## (100)-oriented LaAlO3 surface (I4/mcm, No. 140), 8.1 Å thick film
PBE results
surface energy: 1.16 J/m2

## NbNO (I41md), (100) surface, 3.9 Å film
PBE results
remark: doubtful: it includes the strain energy of another functional's geometry
surface energy: 0.48 J/m2

## Cu (Fm-3m), (110) surface, 6.3 Å film
PBEsol results
surface energy: 1.92 J/m2
measured: Cu (Fm-3m): mean surface energy 1.73 J/m² (at high temperature, zero creep)

## Al3P2As (I-4m2), (100) surface, 3.9 Å film
PBEsol results
remark: doubtful: it includes the strain energy of another functional's geometry
surface energy: 0.75 J/m2

## (11-20)-oriented wurtzite HgS surface, 6.2 Å thick film
rSCAN results
remark: doubtful: it includes the strain energy of another functional's geometry
surface energy: 0.15 J/m2

## MoRuSi (F-43m), (110) surface, 6.1 Å film
PET-OMat-S (machine-learned potential) results
surface energy: 2.28 J/m2

## rutile SnO2 (P42/mnm), (001) surface, 8.0 Å film
PBEsol results
surface energy: 2.07 J/m2

## (001)-oriented ReSTe surface (F-43m, No. 216), 5.1 Å thick film
PBE results
surface energy: 0.50 J/m2

## (11-20)-oriented HfMoN2 surface (P-6m2, No. 187), 7.4 Å thick film
SevenNet-l3i5 (machine-learned potential) results
surface energy: 1.55 J/m2

## (11-20)-oriented CdZnO2 surface (P3m1, No. 156), 5.2 Å thick film
PBE+D3(BJ) results
remark: doubtful: it includes the strain energy of another functional's geometry
surface energy: 1.10 J/m2

## (101)-oriented SrFe2As2 surface (I4/mmm, No. 139), 3.8 Å thick film
PBE results
remark: doubtful
surface energy: 0.95 J/m2

## (100)-oriented BaCaZr2O6 surface (Imm2, No. 44), 5.9 Å thick film
PBE results
remark: doubtful: the cells may differ in a second way, such as a distortion that only some of them made, so their differences needn't come from the stated change
surface energy: 0.82 J/m2

## hcp Ru (P63/mmc), (0001) surface, 4.2 Å film
WC results
remark: doubtful: it includes the strain energy of another functional's geometry
surface energy: 2.94 J/m2

## (11-20)-oriented NiAs-type IrSn surface (P6_3/mmc, No. 194), 8.1 Å thick film
SevenNet-0 (machine-learned potential) results
surface energy: 1.26 J/m2

## (010)-oriented In2GaAl3P3As3 surface (Cm, No. 8), 6.1 Å thick film
PBEsol+D3(BJ) results
remark: doubtful: it includes the strain energy of another functional's geometry
surface energy: 1.08 J/m2

## (11-20)-oriented LaTiTaO6 surface (P312, No. 149), 10.5 Å thick film
optB86b-vdW results
remark: doubtful: it includes the strain energy of another functional's geometry
surface energy: 1.15 J/m2

## (100)-oriented IrPtO4 surface (P-42_1m, No. 113), 9.1 Å thick film
SevenNet-0 (machine-learned potential) results
surface energy: 0.91 J/m2

## (11-20)-oriented CdZnS2 surface (R3m, No. 160), 5.9 Å thick film
MACE-MPA-0 (machine-learned potential) results
surface energy: 0.37 J/m2

## SrAlSi (P-6m2), (11-20) surface, 6.4 Å film
r²SCAN results
surface energy: 0.99 J/m2

## (11-20)-oriented InAlO3 surface (R3c, No. 161), 7.7 Å thick film
PBE+D3 results
remark: doubtful: it includes the strain energy of another functional's geometry
surface energy: 1.58 J/m2

## MgO (Fm-3m), (110) surface, 18.0 Å film
PBE results
surface energy: 2.14 J/m2
measured: MgO (Fm-3m): mean surface energy 1.04 J/m² (total surface energy, extrapolated to 0 K, heat of solution)

## (010)-oriented NbMo surface (Cmmm, No. 65), 4.5 Å thick film
PBEsol results
surface energy: 2.75 J/m2

## (110)-oriented LaIrP surface (I4_1md, No. 109), 4.4 Å thick film
PET-OMAD-S (machine-learned potential) results
surface energy: 1.17 J/m2

## (11-20)-oriented YInTeSe surface (R3m, No. 160), 6.3 Å thick film
LDA results
remark: doubtful: it includes the strain energy of another functional's geometry
surface energy: 0.72 J/m2